A neutral Si monovacancy (next to 3 Co, 1 Ni and 6 Si) in CoNiSi6Ti (P3m1, no. 156) (pure-element reservoirs, 36-atom supercell) was studied in r2SCAN meta-GGA (remark: doubtful: it includes the strain energy of another functional's geometry), where its formation energy equals 2.21 eV. Within r2SCAN+rVV10, the (100) surface of anti-K2NiF4-type As2Ca4O (thickness t = 6.7 Å) is found to have a work function of 3.28 eV.